DFT results

DFT-r2SCAN predicts that Si: the Si(001) surface with 1 O, 1 Si and 1 H added, structure fd48ff has an energy from the start of -2.04 eV.

PBEsol predicts that HfO2: polar orthorhombic HfO2 with 1 N, 1 Zr and 3 H added, and 1 Hf and 1 O removed, in charge state +2, structure 7a690e has an energy from the start of 0.01 eV.

PBEsol predicts that Ge: the Ge(001) surface with 1 O, 2 P and 2 H added, structure ea0339 has an energy from the start of -0.34 eV.

PBEsol predicts that Al2O3: the α-Al2O3(0001) surface with 1 Cl, 1 F and 2 H added, and 1 O removed, structure 90b3b6 has an energy from the start of -1.06 eV.

PBEsol predicts that SiC: 4H-SiC with 2 Al and 1 C added, and 3 Si removed, in charge state −2, structure e4d4e6 has an energy from the start of 0.00 eV.

DFT-r2SCAN predicts that AlN: AlN with 1 B, 1 Sc and 1 H added, and 2 Al removed, in charge state −1, structure 09539b has an energy from the start of -2.29 eV.

PBEsol gives ZrO2: monoclinic ZrO2 with 1 N, 1 Ti and 1 H added, and 1 Zr removed, in charge state −2, structure 84a7e1 an energy from the start of -2.26 eV.